Computed values

Task: estimate the r2SCAN meta-GGA result for monoclinic sodium scandium ruthenium oxide (Na$_{2}$Sc$_{2}$RuO$_{6}$) [C2/m, monoclinic].
Answer: electron density of states mass 12 m_e, effective density of conduction states at 300 K 1e+21 per cm³, distance to the next conduction band of its spin 0.03 eV, hole mass 27 m_e, hole density of states mass 18 m_e and effective density of valence states at 300 K 1.9e+21 per cm³

Task: estimate the r2SCAN meta-GGA result for monoclinic intermetallic Ca$_{2}$Ag$_{3}$Au [Cm, monoclinic].
Answer: width of hyperbolic range 0.00 eV and mean interband ε2 from 800 to 2500 nm 26

Q: What does r2SCAN meta-GGA give for hexagonal intermetallic YAu$_{2}$Al [P6$_{3}$/mmc, hexagonal]?
A: The states at the Fermi level is 0.47 per eV per atom.

Q: What does r2SCAN meta-GGA give for orthorhombic zirconium niobium silicide (ZrNb$_{2}$Si) [Cmcm, orthorhombic]?
A: The states at the Fermi level is 0.76 per eV per atom.

Task: estimate the r2SCAN meta-GGA result for hexagonal intermetallic HfNi$_{3}$ [P6$_{3}$/mmc, hexagonal].
Answer: states at the Fermi level per eV per atom of its element (Hf 5d) 0.11 and states at the Fermi level per eV per atom of its element (Ni 3d) 0.24

Task: estimate the r2SCAN meta-GGA result for orthorhombic intermetallic ScPdGa$_{2}$ [Cmcm, orthorhombic].
Answer: resistivity times mean free path along worst axis 17.5 ×10⁻¹⁶ Ω m²

Q: What does r2SCAN meta-GGA give for Sc5Ge3S [P63/mcm]?
A: The shear modulus is 69.0 GPa, the Young's modulus is 166 GPa, the Poisson ratio is 0.21, the density is 4.58 g/cm³, the hydrostatic bulk modulus is 92.4 GPa and the universal anisotropy index is 0.20.

Q: What does r2SCAN+rVV10 give for C3H4Cl2CuN2S [P21/c]?
A: The nearest neighbours (C–H) is 1.08 Å, the nearest neighbours (C–N) is 1.30 Å, the nearest neighbours (C–S) is 1.70 Å, the nearest neighbours (Cu–N) is 2.02 Å and the nearest neighbours (Cu–Cl) is 2.27 Å.